crystal; symmetry; case; theory; remark; result
La2SnS5; Pbam, No. 55; (100) surface plane, 7.9-Å-thick slab; PBE; -; VBM depth below vacuum 6.20 eV
Ni2TlS2; I4/mmm; -; SevenNet-l3i5 (machine-learned potential); -; ΔHf -0.34 eV per atom
Si2N2O; Cmc21; (110) surface, 14.2 Å film; PBE; -; surface formation energy 1.81 J/m2
InAlNSb; P3m1, No. 156; -; SevenNet-l3i5 (machine-learned potential); -; volume per atom 22.5 Å³ per atom
Mo2STe3; P3m1; neutral Te vacancy (site 2 of 3), 24-atom cell, from the pure elements; rev-vdW-DF2; -; E_f 2.48 eV
RbO3Br; R3m, No. 160; (11-20) surface plane, 6.1-Å-thick slab; PBEsol; -; VBM depth below vacuum 6.62 eV
WMoTe4; Cm; -; LDA; doubtful: it includes the strain energy of another functional's geometry; ΔHf -0.19 eV per atom
MgZn2S2Se; P3m1, No. 156; (11-20) surface plane, 7.9-Å-thick slab; HSE06@PBE; -; VBM depth below vacuum 6.85 eV
InGaAlAs3; P3m1, No. 156; -; PBEsol; -; "lattice constant a 4.114 Å; cell length c 10.08 Å; density 4.904 g cm⁻³; mean NN distance 2.483 Å; min. internuclear distance 2.453 Å"
FeCoPtNi; P4mm, No. 99; -; PET-OMat-S (machine-learned potential); -; "elastic constant C44 118.3 GPa; Poisson's ratio (Hill) 0.285; isotropic aggregate VP 5.037 km s⁻¹; aggregate shear-wave velocity VS 2.764 km s⁻¹; Debye temperature from elastic constants 395.5 K"
nickel (Ni); Fm-3m, No. 225; (111) surface plane, 6.1-Å-thick slab; r2SCAN; doubtful; magnetic moment per atom 0.86 μ_B/atom
Ti3TaNi2Al6; P2/m, No. 10; (100) surface plane, 20.2-Å-thick slab; PBE; -; average DOS within approximately ±0.2 eV of the Fermi level 0.715 states/eV per atom